Computed values

[r2SCAN+rVV10] LiThI4 (P-1) (remark: the crystal is unstable): energy required to liberate iodine as a solid = 1.69 eV per I atom
[PBE] TaMoN (P4/nmm): calculated band gap = 0.00 eV
[PBE] BaCd2P2 (Pnnm): crystallographic density D_x = 4.91 g/cm3, energy relative to competing phases = 117 meV/atom, atomization energy per atom = 2.58 eV per atom
[r2SCAN+U+rVV10] Cl6CrNiRb2 (I4/mmm): magnetic moment per atom = 0.00 μB/atom
[PBE force theorem, mean field] LiO6RuW (P-421m), transition: Néel: mean-field Néel temperature from the magnetic force theorem = 204 K
[r2SCAN+D4] I2S6Se2 (P2/c): formation enthalpy = 0.03 eV per atom
[PBE] MnCoH (P4/mmm): magnetic moment per atom = 0.14 μB/atom
[HSE06] CoI6Nb (R3): E_g (HSE06) = 1.15 eV
[a study of an altermagnet's splitting in HSE06 (with r2SCAN's k-mesh correction)] Ba4Cu3O9Zr (Pm-3n) (remark: from a coarse k-mesh): HSE06-calculated average altermagnetic (AM) splitting of opposite-spin bands = 0.021 eV
[PBE] ErRuSn (Imm2): shear modulus = 30.6 GPa, tensile modulus = 84 GPa
[r2SCAN] CuN2Re (P63/mmc): V/N = 10.7 Å³/atom
[r2SCAN+rVV10] AgCuHgI4 (I-4): Debye sound velocity = 1.23 km s⁻¹, maximum sound velocity over all directions = 2.42 km s⁻¹, speed of the slowest acoustic mode in its slowest direction = 0.82 km s⁻¹, acoustic impedance Z (polycrystal) = 13.8 MRayl, κ_min (Cahill, 300 K) = 0.23 W/(m K)